Computed values

| Formula | System | Functional | Remark | Stable charge across the gap of Si [e] |
|---|---|---|---|---|
| Si dangling bond (backed by two O and one Si) with added F near the interface of SiO2 on Si(110) | 1.4 Å into the amorphous SiO2 from interface 1 | HISS | one site in one model; shallow levels aren't counted; a lower structure may be missing | 0.00 |